Simulation summary

compound  case  theory  remark  result
Br/Ge(100)-(2×1) with Br-Ge-Ge-Br dimers  etch step (*Ge)GeBr3 + HBr(g) → *GeH + GeBr4(g) (HBr breaking the last Ge-Ge back bond; once the site has reacted with 2 HBr), in-plane cell area of 1.28 nm²  r2SCAN+rVV10  this method missed its lab check on barriers; a barrierless path may exist; a higher saddle may lie on the way; includes the strain of a crowded layer; may include the relief of strain in an etched pit; the saddle covers only a later part of the step; the saddle covers only part of the step  ΔE‡_rev (adsorbed products → TS) 1.88 eV
a Si dangling bond (backed by two Si and one O) near the interface of SiO2 on Si(001)  1.2 Å into the Si from interface 1, total charge +1, reaction: Si-H + H on an anion → bare Si + H2  HSE06  one path at one site in one model; this method missed its lab check  activation energy for the reverse reaction, Ea,r 0.57 eV
threefold-coordinated Si atom with one dangling bond and three C neighbours, near the interface between SiO2 and 4H-SiC(11-20)  0.8 Å into the 4H-SiC from interface 1, total charge 0, reaction: Si-H + H2O → Si-OH + H2  HISS  one path at one site in one model; more than one step, with one saddle converged; the products have a lower arrangement; not checked against measurements  activation energy for the reverse reaction, Ea,r 0.52 eV
a Ge dangling bond (backed by two Si and one Ge) near the interface of SiO2 on relaxed Si0.75Ge0.25(001)  0.9 Å into the Si0.75Ge0.25 from interface 1, total charge 0, reaction: Ge• + HF → Ge-F + H  r²SCAN  one path at one site in one model; the released atom ends up bonded, not free; the products have a lower arrangement; not checked against measurements  activation energy for the reverse reaction, Ea,r 0.86 eV; ΔE = E_final − E_initial 0.39 eV
chlorine-terminated m-HfO2(-111) with a Cl surface density of 9.2 nm⁻²  ligand transfer Cl* + HCOOH → HCOO* + HCl, which hands HCOO to a top Hf atom (originally bonded to 4 O and 3 Cl), cell area 1.31 nm²  r2SCAN+rVV10  this method missed its lab check on barriers; a far lower form of the product probably exists; a lower path may exist; includes the strain of a crowded layer  barrier for the reverse step, starting from the adsorbed products 0.23 eV
AlN(0001) with co-adsorbed H on surrounding sites  reaction GaCl(g) + NH2* → NH(GaHCl)* (insertion in a surface bond) at a surface Al atom, H coverage of 3/4 monolayer, adjacent Al-H group, surface supercell of 1.00 nm²  HSE06-D3(BJ)//r2SCAN+rVV10  not checked against measurements; a lower path may exist; other bonds change too; the surface rearranged as it relaxed  backward reaction barrier 2.12 eV
near-interface Ge dangling bond with three Ge back-bonds at Al2O3/Ge(001)  0.7 Å into the Ge from interface 1, the upper (001) face of Ge against Al2O3, total charge 0, reaction: Ge-H + H2O → Ge-OH + H2  HISS  one path at one site in one model; an end point may not be fully relaxed; the climb out of an intermediate well exceeds this barrier; more than one step, with one saddle converged; not checked against measurements  activation energy for the reverse reaction, Ea,r 1.10 eV
amorphous SiO2 with 4.1 F per nm²  etch step (*O)SiF3 + HF(g) + NH3(g) → *OH + NH3(g) + SiF4(g) (HF breaking the last Si-O back bond, with NH3 as the proton's relay; once the site has reacted with 2 HF), at the Si that starts bonded to F at 1.56, F at 1.57, F at 1.57 and O at 1.60 Å, whose 1.60 Å bond breaks, 1.45 nm² cell  RPBE//r2SCAN+rVV10  r2SCAN+rVV10 missed its lab check on barriers; a barrierless path may exist; a higher saddle may lie on the way; one patch of a glass that a learned potential made; one site of one small amorphous model; the saddle covers only a later part of the step; the saddle covers only part of the step; the surface is metastable, as it has a lower form  ΔE‡_rev (adsorbed products → TS) 0.31 eV
bare anatase TiO2(001)  etch step *TiCl3 + HCl(g) → *TiCl3-Cl + H (on 1 Cl) (HCl splitting its H-Cl bond; once the site has reacted with 3 HCl), 1.28 nm² cell  rev-vdW-DF2//r2SCAN+rVV10  not checked against measurements; a barrierless path may exist; a higher saddle may lie on the way; other bonds change too; the product isn't quite the equation's; the saddle covers only a later part of the step; the saddle covers only part of the step; the surface is metastable, as it has a lower form  backward reaction barrier 0.32 eV
4H-SiC(0001):H  reaction SiH4(g) + H* → SiH3* + H2(g) (exchange with a surface group; the molecule's Si atom gives one of its own H atoms to the leaving group, and takes the surface's) at a surface Si atom, surface supercell of 0.98 nm²  ωB97M-V//r2SCAN+rVV10  not checked against measurements; the path's product lies well above the lowest  ΔE‡_rev (adsorbed products) 0.54 eV
β-Si3N4(0001) passivated by 6.0 NH2 and 6.0 NH per nm²  etch step (*N)2(*NH)SiF + HF(g) + NH3(g) → (*N)(*NH)SiF2 + *NH + NH3(g) (HF breaking the Si-N back bond (to *N), with NH3 as the proton's relay), cell area 1.50 nm²  r2SCAN+rVV10  this method missed its lab check on barriers; a higher saddle may lie on the way; the saddle covers only a later part of the step; the saddle covers only part of the step  barrier for the reverse step, starting from the adsorbed products 0.21 eV
amorphous Al2O3 with a surface F coverage of 7.2 nm⁻²  etch step *AlF2 + *O + HF(g) + H2O(g) → *AlF2-F + *O-H + H2O(g), where F is shared with Al (HF splitting its H-F bond over AlF2 and O, with H2O as the proton's relay), one Al at the site, starting with bonds of 1.65 and 1.72 Å to F and of 1.79 and 1.82 Å to O, simulation cell of 1.11 nm²  rev-vdW-DF2//r2SCAN+rVV10  not checked against measurements; a higher saddle may lie on the way; one patch of a glass that a learned potential made; one site of one small amorphous model; other bonds change too; the barrier may be largely the molecule's release from another site; the molecule first splits at other atoms; the saddle covers only a later part of the step; the saddle covers only part of the step; the surface is metastable, as it has a lower form  reverse barrier from an intermediate 0.44 eV